DFT results

At the B2GP-PLYP-D3(BJ)//ωB97X-D3(BJ) level, gaseous NiCl2(AsH3) (name: (arsine)dichloronickel) (remark: the singlet is spin-contaminated, so the true gap may differ much) shows a singlet–triplet electronic energy gap (ES − ET) of 0.50 eV.
According to r2SCAN-D4//ωB97X-D3(BJ), gaseous Zr(MeCp)(OMe) (name: methoxo(methylcyclopentadienyl)zirconium) (remark: the singlet is spin-contaminated, so the true gap is probably about twice this) has a singlet–triplet electronic energy gap (ES − ET) of 0.15 eV.
At the r2SCAN-D4//ωB97X-D3(BJ) level, gaseous VO(OH)2⁻ (triplet, anion of: dihydroxooxovanadium) (remark: the singlet is spin-contaminated, so the true gap may differ much) shows a singlet–triplet electronic energy gap (ES − ET) of 0.09 eV.
At the ωB97M-V//ωB97X-D3(BJ) level, gaseous MoOCl⁻ (triplet, anion of: chlorooxomolybdenum) (remark: the singlet is spin-contaminated, so the true gap is probably about twice this; a ground state's spin is unsure) shows a singlet–triplet electronic energy gap (ES − ET) of 0.36 eV.
At the r2SCAN-D4//ωB97X-D3(BJ) level, gaseous TiF2 (name: titanium difluoride) (remark: the singlet is spin-contaminated, so the true gap is probably about twice this) shows a singlet–triplet electronic energy gap (ES − ET) of 0.42 eV.
At the PBE0-D3(BJ)//ωB97X-D3(BJ) level, gaseous MoF4(NH2)⁻ (triplet, anion of: amidotetrafluoromolybdenum) (remark: the singlet is spin-contaminated, so the true gap is probably about twice this) shows a singlet–triplet electronic energy gap (ES − ET) of 0.33 eV.
At the r2SCAN-D4//ωB97X-D3(BJ) level, gaseous Ni(OMe)2 (name: dimethoxonickel) (remark: the singlet is spin-contaminated, so the true gap is probably about twice this) shows a singlet–triplet electronic energy gap (ES − ET) of 0.42 eV.
According to ωB97M-V//ωB97X-D3(BJ), gaseous RuH(CO)⁻ (triplet, anion of: carbonylhydridoruthenium) (remark: the singlet is spin-contaminated, so the true gap may differ much; a ground state's spin is unsure) has a singlet–triplet electronic energy gap (ES − ET) of 0.28 eV.
At the r2SCAN-D4//ωB97X-D3(BJ) level, gaseous Rh(PF3)⁺ (triplet, cation of: (trifluorophosphine)rhodium) (remark: the singlet is spin-contaminated, so the true gap is probably about twice this) shows a singlet–triplet electronic energy gap (ES − ET) of 0.29 eV.
According to ωB97M-V//ωB97X-D3(BJ), gaseous HfI⁻ (triplet, anion of: hafnium monoiodide) (remark: the singlet is spin-contaminated, so the true gap is probably about twice this) has a singlet–triplet electronic energy gap (ES − ET) of 0.27 eV.
At the B2GP-PLYP-D3(BJ)//ωB97X-D3(BJ) level, gaseous Ru(dmae)⁺ (triplet, cation of: (2-dimethylaminoethoxo)ruthenium) (remark: the singlet is spin-contaminated, so the true gap is probably about twice this) shows a singlet–triplet electronic energy gap (ES − ET) of 0.36 eV.
At the r2SCAN-D4//ωB97X-D3(BJ) level, gaseous Ni(dmap)⁻ (triplet, anion of: (1-dimethylamino-2-propoxo)nickel) (remark: the singlet is spin-contaminated, so the true gap is probably about twice this; a ground state's spin is unsure) shows a singlet–triplet electronic energy gap (ES − ET) of 0.31 eV.
At the ωB97M-V//ωB97X-D3(BJ) level, gaseous Nb(OH)2⁻ (triplet, anion of: dihydroxoniobium) (remark: the singlet is spin-contaminated, so the true gap is probably about twice this) shows a singlet–triplet electronic energy gap (ES − ET) of 0.39 eV.
According to r2SCAN-D4//ωB97X-D3(BJ), gaseous ReOF2⁻ (triplet, anion of: difluorooxorhenium) (remark: a ground state's spin is unsure) has a singlet–triplet electronic energy gap (ES − ET) of 0.15 eV.
According to B2GP-PLYP-D3(BJ)//ωB97X-D3(BJ), gaseous MoMeF2⁺ (triplet, cation of: difluoro(methyl)molybdenum) (remark: the singlet is spin-contaminated, so the true gap is probably about twice this) has a singlet–triplet electronic energy gap (ES − ET) of 0.34 eV.
At the B2GP-PLYP-D3(BJ)//ωB97X-D3(BJ) level, gaseous RuH⁻ (triplet, anion of: ruthenium monohydride) (remark: the singlet is spin-contaminated, so the true gap is probably about twice this) shows a singlet–triplet electronic energy gap (ES − ET) of 0.33 eV.
At the PBE0-D3(BJ)//ωB97X-D3(BJ) level, gaseous NiCl2(NMe3) (name: dichloro(trimethylamine)nickel) (remark: the singlet is spin-contaminated, so the true gap is probably about twice this) shows a singlet–triplet electronic energy gap (ES − ET) of 0.45 eV.
At the r2SCAN-D4//ωB97X-D3(BJ) level, gaseous IrCl(NH2)⁻ (triplet, anion of: amidochloroiridium) (remark: the singlet is spin-contaminated, so the true gap may differ much) shows a singlet–triplet electronic energy gap (ES − ET) of 0.16 eV.
According to ωB97M-V//ωB97X-D3(BJ), gaseous WOCl⁺ (triplet, cation of: chlorooxotungsten) (remark: the singlet is spin-contaminated, so the true gap is probably about twice this) has a singlet–triplet electronic energy gap (ES − ET) of 0.28 eV.
According to r2SCAN-D4//ωB97X-D3(BJ), gaseous Ti(NEtMe)⁺ (triplet, rearranged, cation of: (ethylmethylamido)titanium) (remark: the singlet is spin-contaminated, so the true gap is probably about twice this) has a singlet–triplet electronic energy gap (ES − ET) of 0.46 eV.
At the ωB97M-V//ωB97X-D3(BJ) level, gaseous PdCp⁺ (triplet, cation of: (cyclopentadienyl)palladium) (remark: the singlet is spin-contaminated, so the true gap is probably about twice this) shows a singlet–triplet electronic energy gap (ES − ET) of 0.15 eV.
According to ωB97M-V//ωB97X-D3(BJ), gaseous PtO3 (name: platinum trioxide) (remark: the singlet is spin-contaminated, so the true gap is probably about twice this) has a singlet–triplet electronic energy gap (ES − ET) of 0.36 eV.
According to ωB97M-V//ωB97X-D3(BJ), gaseous Ru(tBu-dad) (name: (1,4-di-tert-butyl-1,4-diazabutadiene)ruthenium) (remark: the singlet is spin-contaminated, so the true gap may differ much; a ground state's spin is unsure) has a singlet–triplet electronic energy gap (ES − ET) of 0.02 eV.
At the PBE0-D3(BJ)//ωB97X-D3(BJ) level, gaseous Ni(OH)2 (name: dihydroxonickel) (remark: the singlet is spin-contaminated, so the true gap is probably about twice this) shows a singlet–triplet electronic energy gap (ES − ET) of 0.51 eV.